Simulation summary

formula & space group & case & method & result \\
\hline
W2MoN3 & P3m1 & +1% biaxial strain in the (0001) plane & AM05 & volume 12 Å^3/atom \\
MgCd2ZnO4 & P3m1 & - & SevenNet-l3i5 (machine-learned potential) & volume 15 Å^3/atom \\
In5GaN6 & P3m1 & -1% uniaxial strain along [0001] & GFN1-xTB (tight binding) & volume 16 Å^3/atom \\
KLaZr2O6 & Pmm2 & - & SevenNet-0 (machine-learned potential) & volume 15 Å^3/atom \\
TaAlN2 & P-6 & - & TPSS & DOS near E_F (about ±0.4 eV) 0.205 states/eV per atom \\
ZrSnO4 & C2 & +0.5% biaxial strain in the (001) plane & DFT (PBEsol) & volume 25 Å^3/atom \\
Pb3Sb & Pm & - & PET-OMAD-S (machine-learned potential) & volume 29 Å^3/atom \\
HfZr2S6 & - & sheet, +0.75% uniaxial strain in its plane, at right angles to a shortest lattice vector & DFT-LDA & ionization potential (IP) 6.5 eV \\